Task: estimate the r²SCAN result for monoclinic La2CuAu2 (space group No. 12).
Answer: volume 24.7 Å³/atom

Q: What does r²SCAN give for orthorhombic Ti3W2MoB4 (space group No. 38)?
A: The shear modulus is 204 GPa and the Young's modulus is 487 GPa.

Task: estimate the DD-RSH-CAM with spin-orbit coupling result for hexagonal Ba3Ti3O6(BO3)2 (space group No. 189).
Answer: calculated excess of the least direct gap over the band gap by DD-RSH-CAM 0.51 eV

Q: What does PET-MAD, in a cluster expansion on structures that the potential relaxed and DFT didn't give for monoclinic Ca2PdCu (space group No. 11) (pair: Cu Pd)?
A: The disordering temperature by a learned potential's cluster expansion is 220 K, the temperature of full disorder by a learned potential's cluster expansion is 250 K, the share of antisites at 1000 K by a learned potential's cluster expansion is 50 % and the ordering energy by a learned potential's cluster expansion is 13 meV per atom.

Q: What does r2SCAN+rVV10 give for tetragonal Bi2CdO2Se2 (space group No. 115) (temperature: 300)?
A: The lattice thermal conductivity in its best direction at 300 K by the Boltzmann equation in r2SCAN is 2.24 W/(m K), the mean lattice thermal conductivity with one isotope of each element at 300 K by the Boltzmann equation in r2SCAN is 1.71 W/(m K), the share of the heat-carrying phonons' scattering that is by four-phonon collisions at 300 K by the Boltzmann equation in r2SCAN is 13.5 %, the free path beyond which half of the heat is carried at 300 K by the Boltzmann equation in r2SCAN is 5.3 nm, the lattice thermal conductivity along a at 300 K by the Boltzmann equation in r2SCAN is 2.24 W/(m K) and the lattice thermal conductivity along b at 300 K by the Boltzmann equation in r2SCAN is 2.24 W/(m K).

Task: estimate the optB86b-vdW result for cubic Ba2AuBi (space group No. 225).
Answer: volume 35.1 Å³/atom

Task: estimate the r²SCAN result for the (10-14) surface of La2SeF4 (space group R-3m).
Answer: surface energy 0.69 J/m2

Q: What does r²SCAN give for YAg2In (space group Fm-3m)?
A: The net moment is 0.00 μB/atom.